First-principles data

Q: What does ωB97X-D3(BJ) give for the transition state of the gas-phase protolysis Ru(CH2CHCH2)2(cod) + HI → Ru(CH2CHCH2)(cod)I + CH3CHCH2 (singlet path, step 2 of 2; cod: 1,5-cyclooctadiene)?
A: The H–C distance (bond formed in the reaction) is 1.11 Å and the Mayer bond order of the H–C bond formed in the reaction is 0.87.

Q: What does ωB97X-D3(BJ) give for an intermediate of the gas-phase protolysis Ru(C2H5)Cp(CO)2 + CH3OH → Ru(CH3O)Cp(CO)2 + C2H6 (singlet, in which the incoming O or N is bound to a CO's carbon)?
A: The H–C distance (bond formed in the reaction) is 1.13 Å and the Mayer bond order of the H–C bond formed in the reaction is 0.80.